Calculated properties

| Crystal | Space group | Method | Formation energy per atom [eV per atom] |
|---|---|---|---|
| Ti2ZnN | No. 63 | r²SCAN | -1.2 |